DFT results

α-quartz silica [#154], complex of an interstitial F atom and an interstitial H atom (Fᵢ–Hᵢ), charge -1, spin 1/2, about C1 symmetry, nucleus: O with 2 Si at 1.60 to 1.62 Å, 2.57 Å from the atom with the most spin, the lower in isotropic coupling's size of 2 such
functional: PBEsol on HSE06 geometries
remark: this charge is never the stable one
isotropic ¹⁷O hyperfine constant A_iso: -5.64 MHz
axial component of the ¹⁷O hyperfine tensor, (A∥ − A_iso)/2: -2.52 MHz
e²qQ/h for ¹⁷O: -5.06 MHz
net spin within the atom's Voronoi cell: 0.014 electrons

monoclinic hafnia [#14], oxygen divacancy (Vac_O–Vac_O), charge -3, spin 1/2, on the O site with 4 Hf at a mean 2.20 Å and the O site with 4 Hf at a mean 2.20 Å, about Ci symmetry, nucleus: O with 3 Hf at 1.99 to 2.38 Å, 4.67 Å from the atom with the most spin, mean of 2 alike
functional: r²SCAN on HSE06 geometries
remark: in a test radical the isotropic part was over 25% off the all-electron value
isotropic ¹⁷O hyperfine constant A_iso: -4.72 MHz
axial component of the ¹⁷O hyperfine tensor, (A∥ − A_iso)/2: -0.48 MHz